First-principles data

P substituting for the Ge atom at a dangling-bond site (three Ge back bonds) near the GeO2/Ge(001) interface, 1.4 Å from interface 2 on the Ge side / hybrid DFT (HSE06) (remark: one site in one model; shallow levels aren't counted) / stable defect charge state q from VBM to CBM of Ge 0.00 e